Calculated properties

## cubic InPdRuCd (space group F-43m)
MS2 results
remark: doubtful: it includes the strain energy of another functional's geometry
formation energy: -0.1 eV/atom

## trigonal Ba2SF2 (space group P-3m1)
AM05 results
remark: doubtful
hole mass (harmonic mean over directions): 2.302 m_e